Computed values

Task: estimate the r²SCAN+rVV10 on r²SCAN geometries result for cleavage fracture on (001) planes in Cu₃Sn in Pmmn (Strukturbericht D0_a, cell axes ordered b < c < a, separation between atomic layers spaced 1.51 Å, both fracture surfaces Sn-terminated) (remark: not checked against measurements).
Answer: relaxed work of separation (both faces together, in the 1×1 cell) 2.25 J/m², rigid work of separation (both faces together, unrelaxed) 2.32 J/m² and peak traction (in rigid separation, estimated at r2SCAN's peak opening) 13.3 GPa

Q: What does DFT-r2SCAN give for a nearest-neighbor C_O–Zn_Al pair in corundum (Al₂O₃) (charge +2, C1 symmetry, local vibrational mode: the 2nd highest of 2, an asymmetric O-C-O stretch) (remark: its lab check passed, but had no case like this)?
A: The isotope shift of the harmonic wavenumber (¹³C in place of ¹²C at the defect's C) is -17.6 cm-1.

Q: What does LAK on r²SCAN geometries give for an O atom (bonded to 4 In; 2.69 Å from the defect) at an O vacancy (charge +2; the missing O was bonded to 4 In; nearest metals In at 2.4 Å, In at 2.4 Å, In at 2.5 Å, In at 2.6 Å and Zn at 3.7 Å) in amorphous oxide of In and Zn in the atomic ratio 5:1 (remark: such values missed their lab check; a learned potential made the glass)?
A: The quadrupole coupling C_Q of ¹⁷O is -2.28 MHz.

Task: estimate the transition-state theory on rev-vdW-DF2//r²SCAN+rVV10 result for the reaction N-H* + WF6 → N-WF5* + HF (first ligand exchange) on α-cristobalite SiO₂(101) surface with 4.9 NH₂/nm² (1.63 nm² supercell) (remark: r2SCAN+rVV10 missed its lab check on barriers; the products lie above the transition state; the surface is metastable, as it has a lower form).
Answer: log10 of the rate of crossing the barrier in s⁻¹ (from the gas at 1 Torr, per free site, 100 °C) 0.5, log10 of the rate of crossing the barrier in s⁻¹ (from the gas at 1 Torr, per free site, 200 °C) 0.3, log10 of the rate of crossing the barrier in s⁻¹ (from the gas at 1 Torr, per free site, 300 °C) 0.2, log10 of the rate of crossing the barrier in s⁻¹ (from the gas at 1 Torr, per free site, 400 °C) 0.1, log10 of the rate constant of crossing the barrier in s⁻¹ (from the adsorbed state, 100 °C) 5.0 and log10 of the rate constant of crossing the barrier in s⁻¹ (from the adsorbed state, 200 °C) 6.5

Task: estimate the r²SCAN ΔSCF on r²SCAN+rVV10 geometries result for a surface Hf atom (bonded to 5 O, and to F of the adsorbate; 0.9 Å below the adsorbate-free surface's top heavy atom) beside intact adsorbed CHF3 on bare monoclinic HfO2(001) (coverage 0.95 per nm²) (remark: its lab check passed, but had no case like this; the surface is metastable, as it has a lower form; a bond of the surface opens; less sure for a transition metal in a compound).
Answer: core-level Hf 4f7/2 binding-energy shift (relative to the substrate's own line) -0.10 eV, initial-state part of the Hf 4f7/2 shift (relative to the substrate's own line) -0.30 eV and final-state (screening) part of the Hf 4f7/2 shift (relative to the substrate's own line) 0.20 eV

Q: What does transition-state theory on RPBE with PBEsol's prefactor give for one Nb adatom at the A step of Ru(0001), the step with a square microfacet (remark: the same calculation in r2SCAN+rVV10 missed its lab check on barriers; the prefactor is assumed, and may be tenfold off)?
A: The rate per path of descending the step by exchange (25 °C) is 3.6e+07 s⁻¹, the rate per path of descending the step by exchange (100 °C) is 3.4e+08 s⁻¹, the rate per path of descending the step by exchange (250 °C) is 4.5e+09 s⁻¹ and the rate per path of descending the step by exchange (400 °C) is 1.9e+10 s⁻¹.

Q: What does rev-vdW-DF2 give for the reaction Cu(acac)2* + H* → Cu(acac)* + Hacac* on Al-terminated θ-CuAl2(001) precovered with 16.4 H per nm² (1.83 nm² cell, Hacac: acetylacetone (enol), acac: acetylacetonate) (remark: this method missed its lab check on clean surfaces' barriers; the surface itself rearranges; the layer rearranges into a higher form than its reference, and a lower one may exist; may include a further rebuilding of the surface; the clean surface was searched harder than the layer; only an estimate, as no saddle converged; it binds differently on the clean surface; the clean surface's cell may differ in width; further bonds break past the saddle)?
A: The energy of the transition state less that on the clean surface, both relative to the gas is 0.14 eV.

Task: estimate the TASK on r²SCAN+rVV10 geometries result for an orthorhombic (Pca2_1) ZrO₂(001) ferroelectric capacitor with W(110) electrodes at zero bias (8 cation planes thick, bcc W strained to fit the film, abrupt single-domain model, polarization counted from cubic fluorite, with 1 O added for each outermost cation at its top interface, at the top electrode) (remark: the same calculation in r2SCAN+rVV10 missed its lab check; includes any change in the interface's bonding).
Answer: change in the electron barrier on polarization switching (pointing away from the electrode minus toward it) 0.73 eV

Q: What does harmonic transition-state theory on RPBE//rev-vdW-DF2 give for hfac* + CH₃OH* → Hhfac* + CH₃O* on Ir(100) (Hhfac: hexafluoroacetylacetone (enol), hfac: hexafluoroacetylacetonate)?
A: The log10 of the forward rate constant in s⁻¹ (200 °C, per site at unit coverages) is 3.9, the log10 of the forward rate constant in s⁻¹ (300 °C, per site at unit coverages) is 5.2, the log10 of the forward rate constant in s⁻¹ (400 °C, per site at unit coverages) is 6.1 and the log10 of the backward rate constant in s⁻¹ (300 °C, per site at unit coverages) is 5.7.

Task: estimate the rev-vdW-DF2 result for Pt(111): cyclo[C(O)CH₂CH₂CCHCH₂CH₂CH]* → cyclo[C(O)CCH₂CH₂CHCCH₂CH₂]* + H* (remark: this method missed its lab check).
Answer: activation barrier from the adsorbed reactant 0.51 eV

Q: What does transition-state theory with Eckart tunneling on ωB97M-V//ωB97X-D3(BJ) give for the gas-phase ligand exchange SiHF3 + AlH3 → SiH2F2 + AlH2F (remark: not checked against measurements; overstated, as the saddle lies below the reactants)?
A: The log10 of the rate constant in cm³ molecule⁻¹ s⁻¹ (100 °C, high-pressure limit) is -13.6, the log10 of the rate constant in cm³ molecule⁻¹ s⁻¹ (200 °C, high-pressure limit) is -13.5, the log10 of the rate constant in cm³ molecule⁻¹ s⁻¹ (300 °C, high-pressure limit) is -13.4 and the log10 of the rate constant in cm³ molecule⁻¹ s⁻¹ (400 °C, high-pressure limit) is -13.3.

Q: What does r²SCAN with semicore states give for an O atom (bonded to 2 In and 1 Ga at 1.81 to 2.13 Å) in amorphous oxide of In and Ga in the atomic ratio 1:1 (pristine structure from quench run 8) (remark: such values missed their lab check; a learned potential made the glass)?
A: The quadrupole coupling C_Q of ¹⁷O is 5.73 MHz.

Q: What does ωB97X-D3(BJ) give for the transition state of the gas-phase protolysis PtF6 + HI → PtF5I + HF (triplet path, step 2 of 2)?
A: The magnitude of the imaginary frequency is 86 cm-1, the F-I distance (shorter additional bond between the two reactants) is 2.41 Å, the F-I Mayer bond order (shorter additional bond between the two reactants) is 0.37, the F-I distance (longer additional bond between the two reactants) is 2.44 Å, the F-I Mayer bond order (longer additional bond between the two reactants) is 0.33 and the total Hirshfeld charge on the first reactant's atoms is -0.65 e.

Q: What does B3LYP-D4/C-PCM give for the intermediate in the aqueous cleavage of the Si-Si bond of SiH3-SiH3 (a cluster model of silicon) by HF (2 further explicit waters, etchant at 1 mol/L, associative path; at this point: adduct)?
A: The Si-Si distance (bond to the leaving group) is 2.488 Å, the Si-F distance (new bond) is 1.780 Å and the angle between the new bond and the bond to the leaving group is 179 degrees.

Task: estimate the LAK on r²SCAN geometries result for a Ga atom (bonded to 5 O; to 4 O without the defect; 3.18 Å from the defect) at an O vacancy (charge +2; the missing O was bonded to 3 Ga; nearest metals Ga at 2.4 Å, Ga at 2.8 Å, Ga at 2.9 Å, Ga at 3.2 Å and Ga at 3.3 Å) in amorphous multicomponent oxide with In, Ga and Zn cations in a mole ratio of 1:4:1 (remark: such values missed their lab check; a learned potential made the glass; includes a lasting rearrangement of the glass).
Answer: quadrupole coupling C_Q of ⁷¹Ga 16.9 MHz

Q: What does PBEsol ΔSCF on r²SCAN geometries give for an O atom (bonded to 1 Ti at 1.87 Å and 2 Hf at 2.07 to 2.27 Å; 2.0 Å from the defect's centre; 2.1 Å into the monoclinic HfO2(010) from the electrode's outer plane) at a Ti vacancy (in the electrode's outer plane) in a stack of monoclinic HfO2(010) between TiN(001) electrodes with 3.7 more O per nm² (remark: atoms' shifts narrowly missed their lab check; one small model of the interface; includes a wider rearrangement of the stack; atoms move off their sites; the oxide's binding energies are probably too high)?
A: The core-level O 1s binding energy (from the Fermi level, calibrated to one measured line) is 530.88 eV.

Task: estimate the DFT-r2SCAN result for a Ga atom (bonded to 4 O; 3.83 Å from the defect) at an O vacancy (charge 0; the missing O was bonded to 1 In and 2 Ga; nearest metals Ga at 1.7 Å, In at 1.8 Å, Ga at 2.4 Å, Ga at 3.4 Å and Ga at 3.4 Å) in amorphous In-Ga oxide (In:Ga = 1:2) (remark: not checked against measurements; a learned potential made the glass; it may ionize in a larger cell; with the core hole its sign may differ).
Answer: initial-state Ga 1s binding-energy shift (relative to its element's mean in the defect-free film) 0.63 eV and initial-state Ga 1s binding-energy shift (relative to the same atom without the defect) 0.17 eV

Q: What does DFT-HSE06 give for Ga_C in C in Fd3̄m (charge 0, spin 1/2, about C3v symmetry, nucleus: C with 4 C at 1.52 to 1.55 Å, 5.29 Å from the atom with the most spin, mean of 3 alike)?
A: The isotropic ¹³C hyperfine coupling a is 3.00 MHz, the axial ¹³C hyperfine coupling b (A∥ = a + 2b) is 1.23 MHz, the net spin on the atom (in its Voronoi cell) is 0.008 electrons, the net s spin on the atom (in its PAW sphere) is 0.001 electrons and the net p spin on the atom (in its PAW sphere) is 0.005 electrons.

Task: estimate the DFT-r2SCAN result for an O atom (neighbours Ga at 1.84 Å (which has 4 O), Zn at 1.87 Å (3 O), Zn at 1.91 Å (4 O); 3.13 Å from the defect) at an O vacancy holding one H (charge +1; as H on metal; the missing O was bonded to 1 Ga and 2 Zn; nearest metals Ga at 1.7 Å, Zn at 2.0 Å, Zn at 2.2 Å, Zn at 2.9 Å and Zn at 3.8 Å) in amorphous oxide of Ga and Zn in the atomic ratio 1:1 (remark: not checked against measurements; a learned potential made the glass; without the cell's charged background, about 0.2 eV higher per unit of positive charge; with the core hole its sign may differ).
Answer: initial-state O 1s binding-energy shift (relative to its element's mean in the defect-free film) -0.54 eV and initial-state O 1s binding-energy shift (relative to the same atom without the defect) 0.41 eV

Q: What does DFT-r2SCAN give for a Ga atom (bonded to 4 O; 2.46 Å from the defect) at interstitial H (charge +1; as a hydroxyl; nearest metals Zn at 2.4 Å, Ga at 2.5 Å, Zn at 2.6 Å, Ga at 2.6 Å and Zn at 2.8 Å) in amorphous Ga-Zn oxide (Ga:Zn = 1:5) (remark: such values missed their lab check; a learned potential made the glass)?
A: The quadrupole coupling C_Q of ⁷¹Ga is 15.1 MHz and the field-gradient asymmetry η is 0.79.

Q: What does rev-vdW-DF2 give for an ordered monolayer of the carboxylic acid C8H8O2 (R-COOH → RCOO* + H*, R = benzyl, H* on a surface anion) on pristine (110) surface of rutile SnO₂ (3.11 × 10¹⁴ molecules/cm², 2 per cell) (remark: this kind of calculation missed its lab check; sensitive to the slab's thickness; such tilts were far too large)?
A: The mean tilt of the tails from the surface normal is 63.5 degrees.

Q: What does binary-encounter-Bethe (BEB) theory on G0W0 levels//ωB97X-D3(BJ) give for gaseous TeOCl2 (name: dichlorooxotellurium) (remark: not checked against measurements)?
A: The electron-impact ionization rate coefficient (Maxwellian electrons, kT = 2 eV) is 2.2e-16 m³/s, the electron-impact ionization rate coefficient (Maxwellian electrons, kT = 3 eV) is 2.2e-15 m³/s, the electron-impact ionization rate coefficient (Maxwellian electrons, kT = 5 eV) is 1.6e-14 m³/s and the electron-impact ionization rate coefficient (Maxwellian electrons, kT = 10 eV) is 8.7e-14 m³/s.

Task: estimate the ωB97M-V//ωB97X-D3(BJ) result for the gas-phase protolysis Rh(EtCp)(chd) + N2H4 → Rh(NH2NH)(chd) + EtCpH (EtCpH: 1-ethylcyclopentadiene, chd: 1,3-cyclohexadiene).
Answer: Eckart tunneling factor at the highest transition state (100 °C) 1.2, Eckart tunneling factor at the highest transition state (200 °C) 1.1, Eckart tunneling factor at the highest transition state (300 °C) 1.1 and Eckart tunneling factor at the highest transition state (400 °C) 1

Task: estimate the transition-state theory on PBEsol with r²SCAN+rVV10's prefactor result for a single W adatom on the Mo(110) surface whose outermost layer is one-quarter Ir (remark: not checked against measurements; the added element's arrangement is assumed).
Answer: rate per path of hopping in the easiest direction (25 °C) 1.6e-11 s⁻¹, rate per path of hopping in the easiest direction (100 °C) 7.5e-07 s⁻¹, rate per path of hopping in the easiest direction (250 °C) 0.16 s⁻¹ and rate per path of hopping in the easiest direction (400 °C) 140 s⁻¹